Simulation summary

Q: What does PBEsol + Landauer transport give for Cu at the Σ9 (221)[1-10] symmetric tilt grain boundary in fcc Rh (substituting for Rh, 4.62 solute atoms per nm²) (remark: the same calculation in r2SCAN missed its lab check on pure metals' clean boundaries; may not be converged)?
A: The solute contribution to the specific grain boundary resistance is 0.156 fΩ m², the area-normalized resistance is 0.563 fΩ m², the mean reflection coefficient for electrons is 55.8 % and the Landauer conductance per unit cross-sectional area is 0.9912 ×10¹⁵ S/m².

Task: estimate the scalar-relativistic ωB97M-V result for a two-atom system of uncharged Ti and Pt in free space (most stable electronic state found, E = 0 for the dissociated atoms) (remark: not checked against measurements).
Answer: interaction energy ΔE_int at 0.7 Å 697.6 eV, interaction energy ΔE_int at 0.8 Å 400.2 eV and interaction energy ΔE_int at 0.9 Å 236.2 eV